Computed values

Task: estimate the r2SCAN+U result for Cu$_{3}$CoF$_{8}$ (space group P1, No. 1).
Answer: elastic constant (C11) 111 GPa, elastic constant (C12) 41.6 GPa, elastic constant (C13) 53.9 GPa, elastic constant (C22) 91.2 GPa, elastic constant (C23) 32.9 GPa and elastic constant (C33) 146 GPa

Q: What does r2SCAN+rVV10 give for Ca$_{2}$SiTe$_{4}$ (space group Pnma, No. 62)?
A: The electron mass (along b) is 0.57 m_e, the electron mass (along a) is 0.76 m_e and the electron mass (along c) is 1.9 m_e.

Q: What does r²SCAN give for FePdAu (space group C2/m, No. 12)?
A: The net magnetic moment is 1.19 μB per atom.

Q: What does r2SCAN+U give for Pu$_{4}$Cl$_{5}$F$_{4}$ (space group I4/m, No. 87)?
A: The formation energy is -3.07 eV per atom.